| Formula | Space group | Theory | Result |
|---|---|---|---|
| CaVP$_4$O$_{12}$ | C2/c | r2SCAN+U | hole effective density of states (Nv) at 300 K 4.6e+20 per cm³; splitting between the top valence band and the next same-spin band 0.00 eV |
| K3Ca2NpO6 | C2/m | DFT-r2SCAN | hole effective density of states (Nv) at 300 K 1e+21 per cm³; splitting between the top valence band and the next same-spin band 0.49 eV; magnitude of the VBM offset between spin channels 2.13 eV |